intermetallic Ba3Ca2Au4 (C2/m, monoclinic); r²SCAN; zz component of the Ca electric-field-gradient tensor in its principal axis system: 1.24 ×10²¹ V/m²; Ca quadrupolar asymmetry parameter η_Q: 0.76; unsigned quadrupole coupling constant (QCC) of Ca: 1.23 MHz; highest Ca NQR frequency: 0.246 MHz
Ra2YIrO6 (radium yttrium iridium oxide) (Fm-3m, cubic); r²SCAN; zz component of the Ra electric-field-gradient tensor in its principal axis system: 0.00 ×10²¹ V/m²; zz component of the Y electric-field-gradient tensor in its principal axis system: 0.00 ×10²¹ V/m²; zz component of the Ir electric-field-gradient tensor in its principal axis system: 0.00 ×10²¹ V/m²; zz component of the O electric-field-gradient tensor in its principal axis system: 7.42 ×10²¹ V/m²; O quadrupolar asymmetry parameter η_Q: 0.00; unsigned quadrupole coupling constant (QCC) of O: 4.60 MHz
Cu5O2(SeO3)2Cl2 (P21/c, monoclinic); r2SCAN+U; zz component of the Se electric-field-gradient tensor in its principal axis system: -37.4 ×10²¹ V/m²; Se quadrupolar asymmetry parameter η_Q: 0.06; zz component of the Cl electric-field-gradient tensor in its principal axis system: 8.64 ×10²¹ V/m²; Cl quadrupolar asymmetry parameter η_Q: 0.85; unsigned quadrupole coupling constant (QCC) of Cl: 17.1 MHz; highest Cl NQR frequency: 9.51 MHz
ZrF4·3H2O (P21/c, monoclinic); r2SCAN+rVV10; zz component of the Zr electric-field-gradient tensor in its principal axis system: 7.28 ×10²¹ V/m²; Zr quadrupolar asymmetry parameter η_Q: 0.96; unsigned quadrupole coupling constant (QCC) of Zr: 31.0 MHz; highest Zr NQR frequency: 8.25 MHz
intermetallic La8RuCu2 (C2/m, monoclinic); r²SCAN; zz component of the Ru electric-field-gradient tensor in its principal axis system: 12.0 ×10²¹ V/m²; Ru quadrupolar asymmetry parameter η_Q: 0.98; unsigned quadrupole coupling constant (QCC) of Ru: 133 MHz; highest Ru NQR frequency: 35.3 MHz; zz component of the Cu electric-field-gradient tensor in its principal axis system: 2.22 ×10²¹ V/m²; Cu quadrupolar asymmetry parameter η_Q: 0.04
intermetallic Rh4PdAl5 (P4/mmm, tetragonal); r²SCAN; zz component of the Pd electric-field-gradient tensor in its principal axis system: 0.70 ×10²¹ V/m²; Pd quadrupolar asymmetry parameter η_Q: 0.00; unsigned quadrupole coupling constant (QCC) of Pd: 11.2 MHz; highest Pd NQR frequency: 3.35 MHz
intermetallic Y2ZrRh2 (Immm, orthorhombic); r²SCAN; zz component of the Rh electric-field-gradient tensor in its principal axis system: 9.66 ×10²¹ V/m²; Rh quadrupolar asymmetry parameter η_Q: 0.11
zirconium monoboride (Pnma, orthorhombic); r²SCAN; zz component of the Zr electric-field-gradient tensor in its principal axis system: 7.29 ×10²¹ V/m²; Zr quadrupolar asymmetry parameter η_Q: 0.40; unsigned quadrupole coupling constant (QCC) of Zr: 31.0 MHz; highest Zr NQR frequency: 9.04 MHz; zz component of the B electric-field-gradient tensor in its principal axis system: -0.33 ×10²¹ V/m²; B quadrupolar asymmetry parameter η_Q: 0.36
intermetallic YV4Fe8 (I4/mmm, tetragonal); r²SCAN; zz component of the Y electric-field-gradient tensor in its principal axis system: -0.05 ×10²¹ V/m²; Y quadrupolar asymmetry parameter η_Q: 0.00; zz component of the V electric-field-gradient tensor in its principal axis system: 2.98 ×10²¹ V/m²; V quadrupolar asymmetry parameter η_Q: 0.64; unsigned quadrupole coupling constant (QCC) of V: 3.74 MHz; highest V NQR frequency: 0.768 MHz
intermetallic CaPdPtIn2 (P4/nmm, tetragonal); r²SCAN; zz component of the Ca electric-field-gradient tensor in its principal axis system: 2.26 ×10²¹ V/m²; Ca quadrupolar asymmetry parameter η_Q: 0.00; unsigned quadrupole coupling constant (QCC) of Ca: 2.23 MHz; highest Ca NQR frequency: 0.478 MHz; zz component of the Pd electric-field-gradient tensor in its principal axis system: 4.62 ×10²¹ V/m²; Pd quadrupolar asymmetry parameter η_Q: 0.00
Ni15AlGe4 (nickel aluminum germanide) (P4/mmm, tetragonal); r²SCAN; zz component of the Al electric-field-gradient tensor in its principal axis system: -0.05 ×10²¹ V/m²; Al quadrupolar asymmetry parameter η_Q: 0.00; unsigned quadrupole coupling constant (QCC) of Al: 0.189 MHz; highest Al NQR frequency: 0.057 MHz
La2VZnN (lanthanum vanadium zinc nitride) (P4/mmm, tetragonal); r²SCAN; zz component of the La electric-field-gradient tensor in its principal axis system: -20.0 ×10²¹ V/m²; La quadrupolar asymmetry parameter η_Q: 0.11; unsigned quadrupole coupling constant (QCC) of La: 99.4 MHz; highest La NQR frequency: 21.3 MHz; zz component of the V electric-field-gradient tensor in its principal axis system: -15.8 ×10²¹ V/m²; V quadrupolar asymmetry parameter η_Q: 0.00
titanium disulfide (R-3m, rhombohedral); r2SCAN+rVV10; zz component of the Ti electric-field-gradient tensor in its principal axis system: -1.67 ×10²¹ V/m²; Ti quadrupolar asymmetry parameter η_Q: 0.00; unsigned quadrupole coupling constant (QCC) of Ti: 9.99 MHz; highest Ti NQR frequency: 2.14 MHz; zz component of the S electric-field-gradient tensor in its principal axis system: -1.33 ×10²¹ V/m²; S quadrupolar asymmetry parameter η_Q: 0.00
AcVAsO6 (P312, trigonal); r2SCAN+U; zz component of the Ac electric-field-gradient tensor in its principal axis system: -22.0 ×10²¹ V/m²; Ac quadrupolar asymmetry parameter η_Q: 0.00; zz component of the V electric-field-gradient tensor in its principal axis system: -9.95 ×10²¹ V/m²; V quadrupolar asymmetry parameter η_Q: 0.04; unsigned quadrupole coupling constant (QCC) of V: 12.5 MHz; highest V NQR frequency: 2.68 MHz
KNaLaTaO5 (P4/nmm, tetragonal); r²SCAN; zz component of the K electric-field-gradient tensor in its principal axis system: 1.67 ×10²¹ V/m²; K quadrupolar asymmetry parameter η_Q: 0.00; unsigned quadrupole coupling constant (QCC) of K: 2.43 MHz; highest K NQR frequency: 1.22 MHz; zz component of the Na electric-field-gradient tensor in its principal axis system: 0.61 ×10²¹ V/m²; Na quadrupolar asymmetry parameter η_Q: 0.00
Ce2Ti2SiO9 (C2/m, monoclinic); r2SCAN+U; zz component of the Si electric-field-gradient tensor in its principal axis system: -2.62 ×10²¹ V/m²; Si quadrupolar asymmetry parameter η_Q: 0.12